Computed values

With transition-state theory on RPBE with PBEsol's prefactor, we obtain for a single bismuth adatom at the B-type step edge, with its triangular microfacet, on platinum (111) (remark: the same calculation in r2SCAN+rVV10 missed its lab check on barriers) a per-path rate constant for adatom hopping on the terrace at 25 °C of 1.6e+08 s⁻¹, a per-path rate constant for adatom hopping on the terrace at 100 °C of 1e+09 s⁻¹, a per-path rate constant for adatom hopping on the terrace at 250 °C of 8.7e+09 s⁻¹ and a per-path rate constant for adatom hopping on the terrace at 400 °C of 2.8e+10 s⁻¹.